DFT (r2SCAN) gives the (1 0 0) surface plane of calcium iridium oxide (CaIrO3) [Cmcm] (outermost layer CaIrO3, subsurface CaIrO3) an out-of-plane displacement of outer iridium atoms (positive away from the slab centre) of -0.05 Å and an out-of-plane displacement of outer calcium atoms (positive away from the slab centre) of 0.05 Å.
r²SCAN+U gives the (210) surface of LaCrO3 [Pm-3m] (ending in half a plane of LaO over CrO2) a theoretical surface bandgap Eg of 1.60 eV.